1. Ag2BiSbSe4 (Imma), (110) surface, 8.6 Å film: HSE12s E_vac − E_VBM 4.77 eV
2. Cu₂ZnGeTe₄ (I4̄), In_Cu (site 1 of 2), 1 of 10 replaced: r2SCAN+SOC (remark: doubtful: it includes the strain energy of another functional's geometry) ΔE_sub 0.55 eV
3. T′-La2CuO4 (I4/mmm), Te substituting for Cu, 1 in 5: DFT-PBEsol (remark: doubtful: the average over energy may be far from the value at the Fermi level itself, and can even change the other way) density of electronic states g(E) within roughly 0.4 eV on either side of the Fermi level 0.186 states/eV per atom
4. Mg₂Cd₃Se₂Te₃ (Cm), Br_Te (site 2 of 3), 1 of 9 replaced: DFT-PBEsol calculated largest energy gap near the Fermi level 0.975 eV, calculated energy gap between occupied and unoccupied states 0.000 eV
5. chromic oxide(0 1 0) surface (Immm), film thickness 5.8 Å: DFT-r2SCAN (remark: not the ground state) surface energy 1.43 J/m^2
6. ordered Ta₁.₅Nb₀.₅O₅ (Pm): BLYP formation energy -2.99 eV atom⁻¹
7. Y₆TaNbO₁₄ (C2/m), V_O× (site 4 of 5), 44-site supercell: DFT-r2SCAN maximum spin magnetic moment on a single atom 0.505 Bohr magnetons
8. Ga₄Al₃P₂As₅ (Cm), As_Ga× (site 4 of 4), 42-site supercell: vdW-DF2 calculated largest energy gap near the Fermi level 0.712 eV, calculated energy gap between occupied and unoccupied states 0.712 eV